DFT results

GGA-PBEsol run on Cu in Fm-3m, solute Ru on the (111) surface, unreconstructed, with the A step (close-packed, with a square microfacet), on the vicinal (557) surface with terraces 12.4 Å wide, one Ru per 7.6 Å of step, with Ru in place of a top-layer Cu atom at the step's foot finished: vertical position with respect to the bulk-terminated step edge (positive upward) = -1.99 Å, signed horizontal distance from the ideal, unrelaxed step edge (downhill positive) = 1.50 Å, shortest ruthenium-copper distance = 2.50 Å